Simulation summary

According to DFT (r2SCAN), Zr5Bi (space group P-62m) has a formation energy of -0.1 eV per atom.
According to DFT (r2SCAN), EuIn2Sn (space group P4/mmm) has a formation energy of -0.5 eV per atom.
At the DFT (r2SCAN) level, Ni₃Fe₃B₂ (space group P2₁) shows a formation energy of -0.2 eV per atom.
At the DFT (r2SCAN) level, Ti5TaCo6 (space group Immm) shows a formation energy of -0.4 eV per atom.
At the DFT (r2SCAN) level, PtPdFe₂ (space group Cmmm) shows a formation energy of -0.2 eV per atom.
According to DFT (r2SCAN), Li2AgSnF8 (space group Cmmm) has a formation energy of -2.5 eV per atom.
At the r2SCAN+rVV10 level, C₁₉H₁₃ClO (space group Pc) shows a formation energy of 0.0 eV per atom.
According to DFT (r2SCAN), KRbSeO₃ (space group P3̄m1) has a formation energy of -1.6 eV per atom.